Calculations on H2O on the Al-terminated (110) surface of Al3Ti with detailed balance with unit sticking on RPBE//rev-vdW-DF2 (remark: the same calculation in rev-vdW-DF2 missed its lab check on binding energies) yield a lg(k_des/s⁻¹) at T = 200 °C of 13.3, a lg(k_des/s⁻¹) at T = 300 °C of 13.5 and a lg(k_des/s⁻¹) at T = 400 °C of 13.7.

With ωB97X-D3(BJ), we obtain for BBr3 + CH3OH → BBr2OCH3 + HBr (gas-phase protonolysis) a d(B-Br) for the reacting bond of reactant 1 of 1.89 Å, a Mayer's bond order for the reacting boron-bromine bond in the first-listed reactant of 1.38, a Hirshfeld charge q_B in reactant 1 of 0.09 e, a bond distance d(H–O) (reactant 2, reacting bond) of 0.96 Å and a Mayer bond order of the reacting H-O bond in the second reactant of 0.98.

Calculations on a substitutional Pt dopant in carbon (C) [Fd-3m] (charge -1, 3 unpaired electrons) with GGA-PBEsol (remark: its small supercell probably lowers the symmetry; from a small supercell, whose images affect the defect strongly) yield a Pt–C distance to the 4 nearest C neighbors of 1.87 Å and a Pt–C stretching force constant for the 4 nearest C neighbors of 27.7 eV/Å².

Calculations on the polar o-phase of HfO2 (Pca2₁) (clamped to the polar phase's (001) plane at -1% biaxial strain, in its own lowest orientation) with r²SCAN (remark: not checked against measurements) yield a short lattice constant of the pseudocubic cell of 4.980 Å, an intermediate pseudocubic lattice parameter of 5.091 Å and a longest edge of the pseudocubic cell of 5.194 Å.

With transition-state theory on rev-vdW-DF2//r²SCAN+rVV10, we obtain for the reaction Ru(CO)3(tmm·H)* + H2 → Ru(CO)2(tmm·H)(H2)* + CO on β-Si3N4(0001) with 6.0 OH and 6.0 NH per nm², carrying the product of O-H* + Ru(tmm)(CO)3 → O-Ru(CO)3(tmm·H)* (1.50 nm² cell, gas at 10 Pa) (remark: not checked against measurements; a lower path may exist; the ligand could probably leave far faster unaided; the slab has a lower form) an Arrhenius activation energy E_a with the adsorbed state as initial state, T = 250 °C of 1.15 eV, a log10 of the rate constant from the adsorbed state in s⁻¹ at 250 °C of 2.4, a base-10 logarithm of the reverse rate coefficient in s⁻¹ at 250 °C of 11.1 and a log10 of the reactive sticking coefficient at 250 °C of -10.5.

Calculations on H-terminated Si0.5Ge0.5(100)-(2×1) (one H per dimer atom) after adsorption of 0.8 O atoms/nm² (1.23 nm² cell) with rev-vdW-DF2//r²SCAN+rVV10 (remark: a rebuilt layer, which a real surface needn't reach; one random arrangement of the alloy; r2SCAN+rVV10 missed its lab check on level shifts) yield a vacuum-level shift ΔE_vac from the unmodified surface, with the slab-interior potential as reference of 0.04 eV.

Calculations on an O atom (bonded to 2 In, 1 Ga and 1 Zn; 2.74 Å from the defect) at an O vacancy holding two H (charge +2; as one H on metal and a hydroxyl; the missing O was bonded to 3 In and 1 Ga; nearest metals In at 2.2 Å, In at 2.2 Å, In at 2.3 Å, Ga at 2.4 Å and In at 3.1 Å) in non-crystalline In–Ga–Zn oxide with [In]:[Ga]:[Zn] = 4:1:1 with LAK on r²SCAN geometries (remark: such values missed their lab check; a learned potential made the glass) yield a ¹⁷O quadrupole coupling constant (C_Q) of -2.72 MHz.

Calculations on the fragmentation of adsorbed Si3H8 into adsorbed SiH3SiH2SiH2 and one hydrogen adatom on the Si-terminated (111) face of C54 TiSi2 precovered with chlorine at an areal density of 10.3 atoms/nm² (1.36 nm² cell) with rev-vdW-DF2 (remark: the layer has a lower arrangement that the search missed; the surface itself rearranges; counts from the reactant's rearranged layer; the top may be too high, as its layer is in a higher form than the reactant's; may include a further rebuilding of the surface) yield a breaking Si-H bond distance at the TS of 1.75 Å, a magnitude of the imaginary frequency at the transition state in the rigid-slab approximation of 662 1/cm, a net Bader charge of the adsorbate at the transition state of -0.10 e and a ZPE correction to the forward barrier of -0.08 eV.